Task: estimate the HSE06 on r2SCAN geometries result for an O atom (bonded to 1 In, 1 Ga and 1 Zn; 3.53 Å from the defect) at interstitial H (charge -1; as a hydroxyl; nearest metals In at 2.6 Å, Zn at 2.6 Å, Ga at 2.7 Å, Ga at 2.8 Å and In at 3.0 Å) in amorphous InGaZnO4 (remark: such values missed their lab check; a learned potential made the glass; metals trap two of the electrons, and in HSE06 such forms are almost never as stable as charge +1; includes a lasting rearrangement of the glass).
Answer: NQCC C_Q for ¹⁷O 6.03 MHz